Simulation summary

Compound, Case, Method, Remark, Result
pristine CoSi2(111) terminated by a complete Si–Co–Si triple layer, "surface Si atom (bonded to 3 Co and 2 Si, and to I of the adsorbate; level with the adsorbate-free surface's top heavy atom) beside reacted HI (split into I (on Co and Si) and H (on Co)), coverage 0.91 per nm²", r2SCAN ΔSCF on r2SCAN+rVV10 geometries, "its lab check passed, but had no case like this; other products may be lower", "core-level Si 2p3/2 binding energy (from the Fermi level, calibrated to one measured line) 99.50 eV; core-level Si 2p3/2 binding-energy shift (relative to the substrate's own line) 0.11 eV; initial-state part of the Si 2p3/2 shift (relative to the substrate's own line) 0.25 eV; final-state (screening) part of the Si 2p3/2 shift (relative to the substrate's own line) -0.14 eV"
bare Si(100) p(2×2) surface with tilted dimers, "surface Si atom (bonded to 3 Si, and to Ti of the adsorbate; 0.1 Å below the adsorbate-free surface's top heavy atom; one of 2 alike) beside intact adsorbed Ti(NMe2)4, coverage 0.85 per nm²", r2SCAN ΔSCF on r2SCAN+rVV10 geometries, "its lab check passed, but had no case like this; partly dissociated, with a bond stretched by over 18%", "core-level Si 2p3/2 binding energy (from the vacuum level of the adsorbate-free surface, calibrated to one measured line) 103.63 eV; core-level Si 2p3/2 binding-energy shift (relative to the substrate's own line) -0.62 eV; initial-state part of the Si 2p3/2 shift (relative to the substrate's own line) -0.53 eV; final-state (screening) part of the Si 2p3/2 shift (relative to the substrate's own line) -0.09 eV"
amorphous Si3N4 with 4.3 NH2 and 4.3 NH per nm², "surface Si atom (bonded to 3 N, and to O of the adsorbate; 2.3 Å below the adsorbate-free surface's top heavy atom) beside reacted O2 (split into O (on N) and O (on Si)), coverage 0.86 per nm²", HSE06 ΔSCF on r2SCAN+rVV10 geometries, "its lab check passed, but had no case like this; one small patch, and a learned potential made the glass; the surface is metastable, as it has a lower form; other products may be lower", "core-level Si 2p3/2 binding energy (from the vacuum level of the adsorbate-free surface, calibrated to one measured line) 105.19 eV; core-level Si 2p3/2 binding-energy shift (relative to the substrate's own line) -0.08 eV"
"hydroxylated α-cristobalite SiO2(101) (single silanols, 4.9 OH/nm²)", "Si atom (in Cl2H2NSi; bonded to N and 2 Cl, and to O of the surface) of the adsorbed product of the step O-SiCl3* + NH3 → O-SiCl2(NH2)* + HCl (earlier: SiCl4 binds at O-H and loses Cl as HCl), coverage 0.61 per nm²", HSE06 ΔSCF on r2SCAN+rVV10 geometries, "its lab check passed, but had no case like this; the product may have lower forms", "core-level Si 2p3/2 binding energy (from the vacuum level of the adsorbate-free surface, calibrated to one measured line) 109.04 eV; core-level Si 2p3/2 binding-energy shift (relative to the substrate's own line) 0.35 eV"
"clean (010) face of orthorhombic NiSi (Pnma, shortest axis b)", "surface Si atom (bonded to 4 Ni and Si, and to F and W of the adsorbate; 0.2 Å above the adsorbate-free surface's top heavy atom) beside intact adsorbed WF6, coverage 0.89 per nm²", r2SCAN ΔSCF on r2SCAN+rVV10 geometries, "its lab check passed, but had no case like this; the thin slab distorts; the surface is metastable, as it has a lower form; partly dissociated, with a bond stretched by over 18%; at best metastable, as a reacted form is lower", "core-level Si 2p3/2 binding energy (from the Fermi level, calibrated to one measured line) 99.91 eV; core-level Si 2p3/2 binding-energy shift (relative to the substrate's own line) 0.34 eV; initial-state part of the Si 2p3/2 shift (relative to the substrate's own line) 0.30 eV; final-state (screening) part of the Si 2p3/2 shift (relative to the substrate's own line) 0.04 eV"
O(2×2)/Ru(0001) surface with hcp-site O at 1/4 ML coverage, "Si atom (in SiH; bonded to H, and to 3 Ru of the surface) of reacted SiH4 (split into SiH2 (on Ru) and 2 × H (on Ru)), coverage 0.99 per nm²", PBEsol ΔSCF on r2SCAN+rVV10 geometries, "its lab check passed, but had no case like this; other products may be lower", "core-level Si 2p3/2 binding energy (from the Fermi level, calibrated to one measured line) 99.58 eV"
clean (001)-oriented monoclinic HfO2 surface, "Si atom (in SiH3; bonded to 3 H, and to O of the surface) of reacted SiH4 (split into SiH3 (on Hf and O) and H (on Hf)), coverage 0.95 per nm²", HSE06 ΔSCF on r2SCAN+rVV10 geometries, "its lab check passed, but had no case like this; the surface is metastable, as it has a lower form; other products may be lower", "core-level Si 2p3/2 binding energy (from the vacuum level of the adsorbate-free surface, calibrated to one measured line) 107.62 eV"
bare Rh(111) surface, "Si atom (bonded to 3 N, and to 2 Rh of the surface) of intact adsorbed SiH(NMe2)3, coverage 1.01 per nm²", RPBE ΔSCF on r2SCAN+rVV10 geometries, "its lab check passed, but had no case like this; partly dissociated, with a bond stretched by over 18%; at best metastable, as a reacted form is lower", "core-level Si 2p3/2 binding energy (from the Fermi level, calibrated to one measured line) 100.36 eV"
bare non-crystalline InGaZnO4, "Si atom (bonded to 4 O, and to O of the surface) of intact adsorbed Si(OEt)4, coverage 0.86 per nm²", PBEsol ΔSCF on r2SCAN+rVV10 geometries, "its lab check passed, but had no case like this; one small patch, and a learned potential made the glass; at best metastable, as a reacted form is lower", "core-level Si 2p3/2 binding energy (from the vacuum level of the adsorbate-free surface, calibrated to one measured line) 107.93 eV"
Si0.5Ge0.5(100)-(2×1) with the dangling bond of every dimer atom saturated by one H, "surface Si atom (bonded to H and Si, and to 2 O of the adsorbate; 0.4 Å above the adsorbate-free surface's top heavy atom) beside reacted O3 (split into O (on Si) and O2 (on Ge and Si)), coverage 0.82 per nm²", r2SCAN ΔSCF on r2SCAN+rVV10 geometries, one random arrangement of the alloy; other products may be lower, "core-level Si 2p3/2 binding energy (from the vacuum level of the adsorbate-free surface, calibrated to one measured line) 105.77 eV; core-level Si 2p3/2 binding-energy shift (relative to the substrate's own line) 1.81 eV; initial-state part of the Si 2p3/2 shift (relative to the substrate's own line) 0.64 eV; final-state (screening) part of the Si 2p3/2 shift (relative to the substrate's own line) 1.17 eV"
non-crystalline Al2O3 carrying 7.2 OH per nm² of surface, "Si atom (bonded to 3 Cl and Si) of intact adsorbed Si2Cl6, coverage 0.90 per nm²", HSE06 ΔSCF on r2SCAN+rVV10 geometries, "its lab check passed, but had no case like this; one small patch, and a learned potential made the glass; the surface is metastable, as it has a lower form; a bond of the surface opens", "core-level Si 2p3/2 binding energy (from the vacuum level of the adsorbate-free surface, calibrated to one measured line) 107.73 eV"
bare TiSi2 (001) substrate (C54 phase), "surface Si atom (bonded to 2 Si and 2 Ti, and to O of the adsorbate; 0.1 Å below the adsorbate-free surface's top heavy atom) beside reacted O2 (split into 2 × O (on Si and Ti)), coverage 0.64 per nm²", r2SCAN ΔSCF on r2SCAN+rVV10 geometries, "its lab check passed, but had no case like this; the thin slab distorts; the surface is metastable, as it has a lower form; other products may be lower", "core-level Si 2p3/2 binding energy (from the Fermi level, calibrated to one measured line) 99.80 eV; core-level Si 2p3/2 binding-energy shift (relative to the substrate's own line) 0.83 eV; initial-state part of the Si 2p3/2 shift (relative to the substrate's own line) 0.80 eV; final-state (screening) part of the Si 2p3/2 shift (relative to the substrate's own line) 0.03 eV"
bare Ir(111) surface, "Si atom (bonded to 2 N and 2 C) of intact adsorbed SiMe2(NMe2)2, coverage 0.98 per nm²", RPBE ΔSCF on r2SCAN+rVV10 geometries, "its lab check passed, but had no case like this; the hole is probably overscreened in this small cell", "core-level Si 2p3/2 binding energy (from the Fermi level, calibrated to one measured line) 101.75 eV"
clean (-111)-oriented monoclinic ZrO2 surface, "Si atom (in H6NSi2; bonded to 3 H and N; one of 2 alike) of reacted trisilylamine (split into SiH3 (on O) and H6NSi2 (on Zr)), coverage 0.75 per nm²", r2SCAN ΔSCF on r2SCAN+rVV10 geometries, "its lab check passed, but had no case like this; other products may be lower", "core-level Si 2p3/2 binding energy (from the vacuum level of the adsorbate-free surface, calibrated to one measured line) 105.80 eV"
RuAl(110) (clean surface), "Si atom (bonded to 3 Cl and Si; one of 2 alike) of intact adsorbed Si2Cl6, coverage 1.00 per nm²", RPBE ΔSCF on r2SCAN+rVV10 geometries, "its lab check passed, but had no case like this; at best metastable, as a reacted form is lower", "core-level Si 2p3/2 binding energy (from the Fermi level, calibrated to one measured line) 102.51 eV"